1. Sc₅MnPd₄ in P4/mmm, nonmagnetic calculation: LDA (remark: doubtful) energy relative to the FM-initialized state 31.66 meV per Mn atom